Calculated properties

Formula; Symmetry; Theory; Average nearest-neighbor distance at the 4-coordinate Al site [Å]
Al5BP6; Cm; PBEsol; 2.363